| Formula | Space group | System | Method | Remark | Result |
|---|---|---|---|---|---|
| SiH<sub>2</sub>I<sub>2</sub>/TiSi<sub>2</sub>(021) adsorption system (C49 phase, Si outermost layer, axes ordered a < c < b) | - | - | rev-vdW-DF2 | this method missed its lab check on binding energies | harmonic ΔG<sub>ads</sub> at 200 °C, 10 Pa 0.80 eV; harmonic ΔG<sub>ads</sub> at 300 °C, 10 Pa 1.05 eV; harmonic ΔG<sub>ads</sub> at 400 °C, 10 Pa 1.30 eV |
| α-cristobalite SiO2(101) with 4.9 F per nm² | - | recoil ejection of F from the surface, kick 25° from the outward normal at a random open azimuth to the F atom, which has 1 F-Si bond to the surface and is outermost, 1.63 nm² cell at 0 K | r2SCAN molecular dynamics | not checked against measurements; from the kinematics of one elastic head-on hit from behind, so not a sputtering threshold | kinematic minimum of the He ion energy for producing the threshold recoil 14.0 eV; kinematic minimum of the Ne ion energy for producing the threshold recoil 8.08 eV; kinematic minimum of the Ar ion energy for producing the threshold recoil 9.24 eV; kinematic minimum of the Kr ion energy for producing the threshold recoil 13.4 eV; kinematic minimum of the Xe ion energy for producing the threshold recoil 18.3 eV; electron energy at which the maximum energy transfer T<sub>max</sub> equals the threshold recoil energy 65.7 keV |
| Ni(CO)3 adsorbed on Al/Ni-terminated NiAl(110) precovered with 5.3 Al(CH3) per nm² | - | 0.94 nm² cell | r2SCAN+rVV10//rev-vdW-DF2 | the same calculation in rev-vdW-DF2 missed its lab check on clean surfaces | formation energy (reference phases: Ni(s), CH<sub>4</sub>(g), H<sub>2</sub>O(g), H<sub>2</sub>(g)) 5.35 eV; weakening of adsorption relative to the clean surface (positive if weaker) 0.19 eV |
| non-crystalline In–Ga–Zn oxide with [In]:[Ga]:[Zn] = 2:3:1 | - | O atom (bonded to 1 In, 1 Ga and 1 Zn; 3.01 Å from the defect) at an O vacancy holding one H (charge -1; as H on metal; the missing O was bonded to 1 In, 2 Ga and 1 Zn; nearest metals Zn at 1.5 Å, Ga at 1.8 Å, Ga at 2.1 Å, Zn at 2.6 Å and In at 3.6 Å) | LAK on r2SCAN geometries | such values missed their lab check; a learned potential made the glass; metals trap two of the electrons, and in HSE06 such forms are almost never as stable as charge +1; the sign means little, as η is near 1 | oxygen-17 quadrupolar coupling C_Q 4.12 MHz |
| non-crystalline In–Ga–Zn oxide with [In]:[Ga]:[Zn] = 4:1:1 | - | O atom (bonded to 2 In and 2 Zn; to 2 In, 1 Ga and 1 Zn without the defect; 3.80 Å from the defect) at an O vacancy holding one H (charge +1; as H on metal; the missing O was bonded to 2 In, 1 Ga and 1 Zn; nearest metals In at 2.1 Å, Ga at 2.1 Å, In at 2.2 Å, Zn at 2.4 Å and Zn at 3.4 Å) | HSE06 on r2SCAN geometries | such values missed their lab check; a learned potential made the glass | oxygen-17 quadrupolar coupling C_Q 3.01 MHz |
| Si(100)-(2×1), with one H on each dimer atom | - | band of the bend of SiH bonded to three Si (8 modes per cell) at the reacting site before the step Si-H* + RuCp2 → Si-Ru(C5H5)* + CpH, 1.2 nm² cell | PBEsol | - | mean harmonic wavenumber weighted by IR intensity 581 cm⁻¹ |
| Ni (nickel) | Fm-3m | shear plane (001), shear direction [100], remaining stresses zero | PBEsol | - | cell magnetic moment M<sub>tot</sub> (1 atoms, 14% shear strain) 0.61 μ_B |
| gaseous GaCl3(PMe3) | - | name: trichloro(trimethylphosphine)gallium | ωB97M-V//ωB97X-D3(BJ) | not checked against measurements | IP_vert 9.93 eV; adiabatic ionisation potential (AIP) 9.10 eV; adiabatic electron affinity 0.61 eV; vertical detachment energy (VDE) of the anion 2.41 eV |
| clean Si(001) 2×1 | - | reaction 2 Bi (top layer) → Bi2(g) + a dimer vacancy (desorption of a group V dimer) at the two atoms of one dimer (bare Bi and bare Bi), 2.36 nm² surface cell | rev-vdW-DF2//r2SCAN+rVV10 | not checked against measurements; its electronic state is in doubt | energy change of reaction, final state = separated products 5.10 eV |
| (110) surface of zinc blende (F-43m) AlN | - | with water at a chemical potential of -1.5 eV from a free molecule's energy at 0 K, lowest termination found | r2SCAN+rVV10 | not checked against measurements | water coverage 9.3 H2O per nm² |
| the reaction Ru(acac)(CO)2* → Ru(CO)2* + acac* on Al-terminated RuAl(100) | - | acac: acetylacetonate | optB88-vdW//rev-vdW-DF2 | this method puts whole depositions too far uphill | ΔE<sub>rxn</sub> (species adsorbed separately) -0.24 eV |
| wurtzite gallium mononitride | - | interstitial Ge diffusion, path: the lowest for long-range travel within one plane, charge +2 | r2SCAN | a rival form or path lies close; not checked against measurements | minimum eigenvalue of ΔP<sub>ij</sub> = P<sub>ij</sub>(saddle) − ⟨P<sub>ij</sub>(ground state)⟩, averaged over orientations, P being the elastic dipole tensor (positive for expansion) -15.8 eV; middle principal value of the elastic dipole difference between the transition state and the orientational average of the ground state, positive for expansion 2.2 eV; largest principal value of the saddle-point elastic dipole tensor relative to the orientationally averaged ground-state dipole tensor (positive for lattice expansion) 15.5 eV |
| CH<sub>3</sub>N(CH<sub>2</sub>)CH<sub>3</sub> on the Al/Ir-terminated (110) surface of IrAl | - | - | RPBE//rev-vdW-DF2 | the same calculation in rev-vdW-DF2 missed its lab check | reaction energy to form it from the gases CH<sub>4</sub>, NH<sub>3</sub> and H<sub>2</sub> 3.39 eV |
| m-zirconium(IV) oxide | - | As dopant on an O site (AsO), charge 0, spin 1/2, on the O site with 3 Zr at a mean 2.09 Å, about C1 symmetry, nucleus: O with 4 Zr at 2.14 to 2.36 Å, 3.02 Å from the atom with the most spin | r2SCAN on HSE06 geometries | this charge is never the stable one; in a test radical the isotropic part was over 25% off the all-electron value | isotropic part of the ¹⁷O hyperfine tensor -16.0 MHz; electron–nuclear dipolar coupling constant T for ¹⁷O (A∥ = A<sub>iso</sub> + 2T) -3.40 MHz |
| O_1 on Ru(0001) | - | - | RPBE | not checked against measurements | adsorption energy referenced to the isolated gas-phase atom (negative if bound) -5.508 eV |
| glassy Al<sub>2</sub>O<sub>3</sub> | - | one N2 molecule, bottleneck of one cell, d(center–nearest atom) = 1.65 Å in the unperturbed host, guest–host d<sub>min</sub> = 1.89 Å for N···Al | r2SCAN on r2SCAN+rVV10 geometries | not checked against measurements; a learned potential made the glass; bonds of the glass change; for the intact gas, which may also react with the glass; the gas only turns or shifts at the saddle; the gas is partly an ion, which semilocal DFT favours; a lower path may be missing | permeation activation energy E<sub>P</sub> (maximum along the most favorable pathway through the glass, measured from the free gas) 5.76 eV; activation energy for diffusion, from the most stable site to the top of the easiest path through the glass 4.86 eV |